Calculated properties

* MoO3-II in P2_1/m, two-dimensional (2D) nanosheet, 1-layer slab: GLLB-SC average electron effective mass 0.67 mₑ